First-principles data

crystal, case, method, remark, result
reaction N2H4* → 2 NH2* on Ru(0001) precovered with 1.3 hfac per nm², "1.59 nm² cell, hfac: hexafluoroacetylacetonate", harmonic transition-state theory on RPBE//rev-vdW-DF2, -, "log10 k_fwd (s⁻¹) at 200 °C 8.2; log10 k_fwd (s⁻¹) at 300 °C 9.2; log10 k_fwd (s⁻¹) at 400 °C 9.8; 300 °C reverse rate constant per site at unit coverages, log10(k/s⁻¹) -0.1"
elementary step MoOF4* → MoF4* + O* on Si-covered Mo(110) with 10.7 preadsorbed Si atoms per nm², 1.12 nm² cell, harmonic transition-state theory on r²SCAN+rVV10//rev-vdW-DF2, "the same calculation in rev-vdW-DF2 missed its lab check on clean surfaces' barriers; the path may rise further; only an estimate, as no saddle converged; may be too fast, as any rise to the separated fragments isn't counted; further bonds break past the saddle", log10 k_fwd (s⁻¹) at 200 °C 8.9; log10 k_fwd (s⁻¹) at 300 °C 9.4; log10 k_fwd (s⁻¹) at 400 °C 9.8; log10 of the probability of reaction per surface impingement from the gas at 300 °C 0.0
reaction Ir(MeCp)(cod)* + O* → Ir(cyclo[CCH2CH2CHCHCH2CH2CH])(MeCp)* + OH* on Ir(100), "cod: 1,5-cyclooctadiene", harmonic transition-state theory on rev-vdW-DF2, "this method missed its lab check on barriers; a lower path, on which other bonds change too, may exist", "log10 k_fwd (s⁻¹ per site, unit coverages) at 200 °C 7.1; log10 k_fwd (s⁻¹ per site, unit coverages) at 300 °C 8.1; log10 k_fwd (s⁻¹ per site, unit coverages) at 400 °C 8.9"
reaction AlH(Me-amd)* → Al(Me-amd)* + H* on Al-terminated Ni2Al3(10-11), "Me-amd: N,N'-dimethylacetamidinate", harmonic transition-state theory on rev-vdW-DF2, this method missed its lab check on barriers, "log10 k_fwd (s⁻¹) at 200 °C 2.5; log10 k_fwd (s⁻¹) at 300 °C 4.3; log10 k_fwd (s⁻¹) at 400 °C 5.6; 300 °C reverse rate constant per site at unit coverages, log10(k/s⁻¹) 5.7"
SiCl4* dissociation to SiCl3* + Cl* on the (111) face of Si-terminated CoSi2 carrying 1.8 PF3 per nm², 1.12 nm² cell, harmonic transition-state theory on r²SCAN+rVV10//rev-vdW-DF2, "the same calculation in rev-vdW-DF2 missed its lab check on clean surfaces' barriers; may be too fast, as any rise to the separated fragments isn't counted", "log10 k_fwd (s⁻¹) at 200 °C -1.9; log10 k_fwd (s⁻¹) at 300 °C 0.6; log10 k_fwd (s⁻¹) at 400 °C 2.4; log10 of the reactive sticking probability at 300 °C, assuming no blocking by the layer -11.0"
RhF6* → RhF5* + F* on Rh(111) precovered with 5.0 C2H5/nm², 1.01 nm² cell, harmonic transition-state theory on rev-vdW-DF2, "this method missed its lab check on clean surfaces' barriers; may be too fast, as any rise to the separated fragments isn't counted", log10 k_fwd (s⁻¹) at 200 °C 2.5; log10 k_fwd (s⁻¹) at 300 °C 4.5; log10 k_fwd (s⁻¹) at 400 °C 5.9
reaction Ni(iPr-dad)2* → Ni(iPr-dad)* + iPr-dad* on Al/Ni-terminated NiAl(110) precovered with 12.2 Al per nm², "1.64 nm² cell, iPr-dad: 1,4-diisopropyl-1,4-diazabutadiene", harmonic transition-state theory on rev-vdW-DF2, "this method missed its lab check on clean surfaces' barriers; the barrier may be too high, as the path starts above the reactants' lowest state; no saddle was found on the path; may be too fast, as any rise to the separated fragments isn't counted", log10 k_fwd (s⁻¹) at 200 °C -3.6; log10 k_fwd (s⁻¹) at 300 °C -0.5; log10 k_fwd (s⁻¹) at 400 °C 1.6; log10 of the probability of reaction per surface impingement from the gas at 300 °C -9.0
the reaction AlH(CH3)2* → AlH(CH3)* + CH3* on Al-terminated θ-CuAl2(001) precovered with 2.2 dmap per nm², "1.83 nm² cell, dmap: 1-dimethylamino-2-propoxide", harmonic transition-state theory on rev-vdW-DF2, "this method missed its lab check on clean surfaces' barriers; the layer rearranges into a higher form than its reference, and a lower one may exist; the surface itself rearranges", log10 k_fwd (s⁻¹) at 200 °C 4.8; log10 k_fwd (s⁻¹) at 300 °C 6.3; log10 k_fwd (s⁻¹) at 400 °C 7.3
SiH3SiH2SiH2* dissociation to SiH3SiH2* and SiH2* on the mixed Ni/Si termination of NiSi(010) (b < a < c setting), -, harmonic transition-state theory on rev-vdW-DF2, "this method missed its lab check on barriers; an adsorbate has partly split; the barrier may be far too high, as the path may not begin at the reactant's lowest pose", log10 k_fwd (s⁻¹) at 200 °C 6.0; log10 k_fwd (s⁻¹) at 300 °C 7.3; log10 k_fwd (s⁻¹) at 400 °C 8.1
reaction Ru(acac)2(CO)2* + H* → Ru(acac)(CO)2* + Hacac* on Al-terminated RuAl(100) precovered with 11.2 H per nm², "1.61 nm² cell, Hacac: acetylacetone (enol), acac: acetylacetonate", harmonic transition-state theory on optB88-vdW//rev-vdW-DF2, "the same calculation in rev-vdW-DF2 missed its lab check on clean surfaces' barriers; the barrier may be too low, as DFT didn't follow the whole path; DFT didn't follow the whole path; may be too fast, as any rise to the separated fragments isn't counted", "log10 k_fwd (s⁻¹ per site, unit coverages) at 200 °C -11.3; log10 k_fwd (s⁻¹ per site, unit coverages) at 300 °C -7.0; log10 k_fwd (s⁻¹ per site, unit coverages) at 400 °C -3.9"
HCO* → CH* + O* on Si-terminated ZrSi2(021) (c < a < b), -, harmonic transition-state theory on rev-vdW-DF2, this method missed its lab check on barriers; no saddle was found on the path, "log10 k_fwd (s⁻¹) at 200 °C 7.4; log10 k_fwd (s⁻¹) at 300 °C 8.4; log10 k_fwd (s⁻¹) at 400 °C 9.1; 300 °C reverse rate constant per site at unit coverages, log10(k/s⁻¹) -8.9"
reaction Ni(CH2CHCH2)(Cp)* → Ni(CH2CCH2)(Cp)* + H* on Si-terminated NiSi2(111) precovered with 15.6 Ni per nm², 1.15 nm² cell, harmonic transition-state theory on RPBE//rev-vdW-DF2, "may be too fast, as any rise to the separated fragments isn't counted", log10 k_fwd (s⁻¹) at 200 °C 1.9; log10 k_fwd (s⁻¹) at 300 °C 3.8; log10 k_fwd (s⁻¹) at 400 °C 5.2; log10 of the probability of reaction per surface impingement from the gas at 300 °C -11.2